Simulation summary

Compound, Symmetry, System, Method, Remark, Result
W2ZnO4 (tungsten zinc oxide), "Fd-3m, No. 227", "-2.25% equibiaxial strain in (111), other strain components zero", PET-MAD-S 1.6 (machine-learned potential), without LO-TO splitting, top zone-centre optical mode 772 cm-1
Ta-Nb-W-Mn compound TaNbWMn, "Imm2, No. 44", -, r2SCAN meta-GGA, -, average DOS within approximately ±0.4 eV of the Fermi level 0.628 states/eV per atom; Γ-point frequency of the computational cell's topmost phonon branch 241.8 cm-1
Mo-Co compound MoCo5, "Cmmm, No. 65", -, DFT (PBEsol), -, volume per atom 10.9 A^3/atom
CsYHgF6 (cesium yttrium mercury fluoride), "P312, No. 149", uniaxial strain ∥ [0001]: +1%, HSE06 hybrid DFT, -, calculated minimum direct energy gap 5.429 eV